At the DFT-r2SCAN level, an In atom (bonded to 6 O; 3.61 Å from the defect) at an O vacancy (charge +2; the missing O was bonded to 4 In; nearest metals In at 1.8 Å, In at 2.3 Å, In at 2.5 Å, In at 2.8 Å and Ga at 3.5 Å) in In-Ga-O in the amorphous phase (In:Ga at. ratio 2:1) (remark: such values missed their lab check, which had only other elements; a learned potential made the glass; includes a lasting rearrangement of the glass) shows a ¹¹⁵In quadrupolar coupling constant C_Q of -129 MHz and a η (EFG) of 0.16.
At the DFT-r2SCAN level, an In atom (neighbours O at 2.16, 2.23, 2.23, 2.27 and 2.31 Å; H at 1.86 Å; nearest metal Zn at 3.19 Å; 1.86 Å from the defect) at an O vacancy holding two H (charge +2; as one H on metal and a hydroxyl; the missing O was bonded to 2 In and 2 Zn; nearest metals Zn at 2.2 Å, In at 2.2 Å, Zn at 2.3 Å, In at 2.6 Å and In at 2.9 Å) in In-Zn-O in the amorphous phase (In:Zn at. ratio 2:1) (remark: such values missed their lab check, which had only other elements; a learned potential made the glass; includes a lasting rearrangement of the glass) shows a ¹¹⁵In quadrupolar coupling constant C_Q of -181 MHz and a η (EFG) of 0.83.
At the HSE06 on r²SCAN geometries level, an In atom (bonded to 5 O; to 6 O without the defect; 2.50 Å from the defect) at interstitial H (charge -1; as a hydroxyl; nearest metals In at 2.5 Å, In at 2.5 Å, In at 2.6 Å, In at 2.9 Å and In at 2.9 Å) in In-Zn-O in the amorphous phase (In:Zn at. ratio 5:1) (remark: such values missed their lab check, which had only other elements; a learned potential made the glass; the structure isn't a minimum in HSE06; it may ionize in a larger cell; metals trap two of the electrons, and in HSE06 such forms are almost never as stable as charge +1; includes a lasting rearrangement of the glass) shows a ¹¹⁵In quadrupolar coupling constant C_Q of -225 MHz.